* double perovskite Y2CoRuO6: hybrid DFT (HSE06) theoretical band gap 1.93 eV
* Cu2NiSn (space group Pmmn): DFT (r2SCAN) nearest neighbours (Cu–Cu) 2.55 Å, nearest neighbours (Ni–Sn) 2.62 Å
* Mg5Ga4Sn (space group P4/mmm): DFT (r2SCAN) resistivity times mean free path along worst axis 10.3 ×10⁻¹⁶ Ω m²
* Ba3Sn2P4 (space group C2/c): r²SCAN+rVV10 electron mass (along b) 0.12 m_e, electron mass (at 8° from c) 0.31 m_e, electron mass (at 8° from the normal to the bc plane) 1.1 m_e
* Ca2PbUS6 (space group R3): r²SCAN+rVV10 electrons per atom (filled shells, Pb 6s) 1.9, band centre from the valence band top (filled shells, Pb 6s) -6.81 eV, electrons per atom (filled shells, Pb 6p) 1.5, electrons per atom (filled shells, U 6d) 2.9, electrons per atom (filled shells, U 5f) 2.8, band centre from the valence band top (filled shells, U 5f) -1.58 eV
* Ba2SrIn2 (space group P-3m1): DFT (r2SCAN) states at the Fermi level 0.27 per eV per atom
* TiTeSe (space group P21/m): r²SCAN+rVV10 (remark: metallic, and in good metals electrons carry most of the heat) bulk over shear modulus 1.48, longitudinal sound speed 3.14 km/s, transverse sound speed 1.87 km/s, mean sound speed 2.07 km/s, Debye temperature 210 K, minimum lattice thermal conductivity 0.45 W/(m K)
* Ag3Mo3O9(AsO4) (space group P-1): DFT (r2SCAN) field gradient Vzz (As) -5.59 ×10²¹ V/m², field gradient's asymmetry (As) 0.61, quadrupole coupling size (As) 42.0 MHz, highest NQR line (As) 22.3 MHz
* SiOCl2 (space group P-1): hybrid DFT (HSE06) theoretical band gap 7.14 eV
* Pd15Sn4Te (space group P4/mmm): DFT (r2SCAN) mean Bader basin volume (Pd) 16.1 Å³, mean Bader basin volume (Sn) 15.6 Å³, mean Bader basin volume (Te) 19.2 Å³
* Fr2CuScCl6 (space group Fm-3m): r²SCAN+rVV10 field gradient Vzz (Fr) 0.00 ×10²¹ V/m², field gradient Vzz (Cu) 0.00 ×10²¹ V/m², field gradient Vzz (Sc) 0.00 ×10²¹ V/m², field gradient Vzz (Cl) 9.09 ×10²¹ V/m², field gradient's asymmetry (Cl) 0.00, quadrupole coupling size (Cl) 18.0 MHz
* Sc10Si3Sb3 (space group P-62m): DFT (r2SCAN) mean Bader charge (Sc) 1.30 e, mean Bader charge (Si) -2.30 e, mean Bader charge (Sb) -2.05 e
* Dy12Mn5C15 (space group P-62m): DFT (r2SCAN) formation energy -0.47 eV per atom
* Ca16Mg12Ga (space group Cm): DFT (r2SCAN) mean Bader basin volume (Ca) 20.3 Å³, mean Bader basin volume (Mg) 46.2 Å³, mean Bader basin volume (Ga) 54.2 Å³
* Fe2MnGe (space group Fm-3m): DFT (r2SCAN) reflectance (450 nm) 51 %, reflectance (550 nm) 53 %, reflectance (633 nm) 58 %, reflectance (650 nm) 58 %
* KNpS3 (space group Pm-3m): r²SCAN+rVV10 wavelength (dip in reflectance) 520 nm, reflectance (dip in reflectance) 22 %